In2Cs2As2O7 in Imm2, #44 was studied in r²SCAN shifted to the HSE06 gap, where its refractive index in the long-wavelength limit equals 1.71, its high-frequency relative permittivity equals 2.93, its index of refraction n for 589 nm light equals 1.75, its double refraction at long wavelengths equals 0.042, its optical anisotropy Δn (589 nm) equals 0.048 and its Vd equals 27.
MgCaSbI in R-3m, #166 was studied in r²SCAN+rVV10 shifted to the HSE06 gap, where its refractive index in the long-wavelength limit equals 2.52, its high-frequency relative permittivity equals 6.33, its index of refraction n for 589 nm light equals 2.78, its double refraction at long wavelengths equals 0.032, its optical anisotropy Δn (589 nm) equals 0.077 and its optical absorption edge at 1 μm⁻¹ (direct transitions only) equals 3.15 eV.
WYSrKO6 in F-43m, #216 was studied in r²SCAN shifted to the HSE06 gap, where its refractive index in the long-wavelength limit equals 2.02, its high-frequency relative permittivity equals 4.10, its index of refraction n for 589 nm light equals 2.08, its Vd equals 24, its optical absorption edge at 1 μm⁻¹ (direct transitions only) equals 4.55 eV and its calculated optical absorption onset relative to Eg equals 0.58 eV.
Pu2KRbCl8 in P2/m, #10 was studied in r²SCAN+rVV10 shifted to the HSE06 gap, where its refractive index in the long-wavelength limit equals 1.62, its high-frequency relative permittivity equals 2.63, its index of refraction n for 589 nm light equals 1.64, its double refraction at long wavelengths equals 0.071, its optical anisotropy Δn (589 nm) equals 0.076 and its Vd equals 50.
Rb6BaBr8 in Fm-3m was studied in r²SCAN+rVV10 shifted to the HSE06 gap, where its refractive index in the long-wavelength limit equals 1.59, its high-frequency relative permittivity equals 2.54, its index of refraction n for 589 nm light equals 1.62, its Vd equals 37, its optical absorption edge at 1 μm⁻¹ (direct transitions only) equals 5.67 eV and its calculated optical absorption onset relative to Eg equals 0.01 eV.
C7H3BaNO4 in C2/c, #15 was studied in r²SCAN+rVV10 shifted to the HSE06 gap, where its refractive index in the long-wavelength limit equals 1.79, its high-frequency relative permittivity equals 3.19, its index of refraction n for 589 nm light equals 1.82, its double refraction at long wavelengths equals 0.204, its optical anisotropy Δn (589 nm) equals 0.230 and its Vd equals 27.
CeBaCs2F8 in I-4m2, #119 was studied in r²SCAN shifted to the HSE06 gap, where its refractive index in the long-wavelength limit equals 1.57, its high-frequency relative permittivity equals 2.45, its index of refraction n for 589 nm light equals 1.59, its double refraction at long wavelengths equals 0.001, its optical anisotropy Δn (589 nm) equals 0.001 and its Vd equals 36.
barium molybdate in Pnma, #62 was studied in r²SCAN shifted to the HSE06 gap, where its refractive index in the long-wavelength limit equals 1.92, its high-frequency relative permittivity equals 3.67, its index of refraction n for 589 nm light equals 1.95, its double refraction at long wavelengths equals 0.022, its optical anisotropy Δn (589 nm) equals 0.024 and its Vd equals 35.
Within r²SCAN+U+rVV10 shifted to the HSE06 gap, SnCrAgCl6 in P312, #149 is found to have a refractive index in the long-wavelength limit of 2.14, a high-frequency relative permittivity of 4.58, an index of refraction n for 589 nm light of 2.33, a double refraction at long wavelengths of 0.009, an optical anisotropy Δn (589 nm) of 0.051 and an optical absorption edge at 1 μm⁻¹ (direct transitions only) of 2.35 eV.
Zn4RbP3 in P4/mmm, #123 was studied in r²SCAN shifted to the HSE06 gap, where its refractive index in the long-wavelength limit equals 2.96, its high-frequency relative permittivity equals 8.74, its index of refraction n for 589 nm light equals 3.29, its double refraction at long wavelengths equals 0.118, its optical anisotropy Δn (589 nm) equals 0.130 and its optical absorption edge at 1 μm⁻¹ (direct transitions only) equals 2.28 eV.
Cu4BaSe3 in Cmcm, #63 was studied in r²SCAN shifted to the HSE06 gap, where its refractive index in the long-wavelength limit equals 3.11, its high-frequency relative permittivity equals 9.65, its index of refraction n for 589 nm light equals 3.46, its double refraction at long wavelengths equals 0.315, its optical anisotropy Δn (589 nm) equals 0.318 and its optical absorption edge at 1 μm⁻¹ (direct transitions only) equals 1.20 eV.
C10H8CuN2O6V2 in P-1 was studied in r²SCAN+rVV10 shifted to the HSE06 gap, where its refractive index in the long-wavelength limit equals 1.92, its high-frequency relative permittivity equals 3.68, its index of refraction n for 589 nm light equals 1.97, its double refraction at long wavelengths equals 0.346, its optical anisotropy Δn (589 nm) equals 0.382 and its Vd equals 23.
Within r²SCAN+U shifted to the HSE06 gap, CrGaCoO4 in P4122, #91 is found to have a refractive index in the long-wavelength limit of 2.02, a high-frequency relative permittivity of 4.08, an index of refraction n for 589 nm light of 2.07, a double refraction at long wavelengths of 0.005, an optical anisotropy Δn (589 nm) of 0.007 and a Vd of 31.
Within r²SCAN shifted to the HSE06 gap, WSr2BaN4 in Pmn21, #31 is found to have a refractive index in the long-wavelength limit of 2.23, a high-frequency relative permittivity of 4.98, an index of refraction n for 589 nm light of 2.34, a double refraction at long wavelengths of 0.029, an optical anisotropy Δn (589 nm) of 0.037 and a Vd of 15.
GaAlTeS in P3m1 was studied in r²SCAN+rVV10 shifted to the HSE06 gap, where its refractive index in the long-wavelength limit equals 2.69, its high-frequency relative permittivity equals 7.25, its index of refraction n for 589 nm light equals 2.97, its double refraction at long wavelengths equals 0.143, its optical anisotropy Δn (589 nm) equals 0.086 and its optical absorption edge at 1 μm⁻¹ (direct transitions only) equals 1.95 eV.
Cs3HF2 in P-3m1 was studied in r²SCAN+rVV10 shifted to the HSE06 gap, where its refractive index in the long-wavelength limit equals 1.60, its high-frequency relative permittivity equals 2.54, its index of refraction n for 589 nm light equals 1.62, its double refraction at long wavelengths equals 0.005, its optical anisotropy Δn (589 nm) equals 0.005 and its Vd equals 38.
Np2CeK3S6 in C2/m, #12 was studied in r²SCAN+rVV10 shifted to the HSE06 gap, where its refractive index in the long-wavelength limit equals 2.29, its high-frequency relative permittivity equals 5.26, its index of refraction n for 589 nm light equals 2.74, its double refraction at long wavelengths equals 0.339, its optical anisotropy Δn (589 nm) equals 0.845 and its optical absorption edge at 1 μm⁻¹ (direct transitions only) equals 2.13 eV.
Within r²SCAN shifted to the HSE06 gap, BeBaO2 in P3121, #152 is found to have a refractive index in the long-wavelength limit of 1.84, a high-frequency relative permittivity of 3.39, an index of refraction n for 589 nm light of 1.86, a double refraction at long wavelengths of 0.027, an optical anisotropy Δn (589 nm) of 0.029 and a Vd of 51.
Within r²SCAN shifted to the HSE06 gap, Sc2(SeO3)3 in P63/m is found to have a refractive index in the long-wavelength limit of 1.79, a high-frequency relative permittivity of 3.21, an index of refraction n for 589 nm light of 1.82, a double refraction at long wavelengths of 0.082, an optical anisotropy Δn (589 nm) of 0.086 and a Vd of 38.
Within r²SCAN shifted to the HSE06 gap, Li6H4O in Cmcm, #63 is found to have a refractive index in the long-wavelength limit of 1.80, a high-frequency relative permittivity of 3.24, an index of refraction n for 589 nm light of 1.85, a double refraction at long wavelengths of 0.021, an optical anisotropy Δn (589 nm) of 0.022 and a Vd of 23.
Within r²SCAN+rVV10 shifted to the HSE06 gap, C2H6N2O2 in P21/c, #14 is found to have a refractive index in the long-wavelength limit of 1.59, a high-frequency relative permittivity of 2.52, an index of refraction n for 589 nm light of 1.60, a double refraction at long wavelengths of 0.194, an optical anisotropy Δn (589 nm) of 0.204 and a Vd of 54.
TaTiBi3O9 in P21, #4 was studied in r²SCAN shifted to the HSE06 gap+SOC, where its refractive index in the long-wavelength limit equals 2.37, its high-frequency relative permittivity equals 5.61, its index of refraction n for 589 nm light equals 2.45, its double refraction at long wavelengths equals 0.056, its optical anisotropy Δn (589 nm) equals 0.065 and its Vd equals 22.
Within r²SCAN shifted to the HSE06 gap, RePa3Cs2O12 in R-3m, #166 is found to have a refractive index in the long-wavelength limit of 2.02, a high-frequency relative permittivity of 4.07, an index of refraction n for 589 nm light of 2.10, a double refraction at long wavelengths of 0.022, an optical anisotropy Δn (589 nm) of 0.013 and a Vd of 16.
Within r²SCAN shifted to the HSE06 gap, KRbTeO3 in P321, #150 is found to have a refractive index in the long-wavelength limit of 1.72, a high-frequency relative permittivity of 2.94, an index of refraction n for 589 nm light of 1.75, a double refraction at long wavelengths of 0.091, an optical anisotropy Δn (589 nm) of 0.104 and a Vd of 29.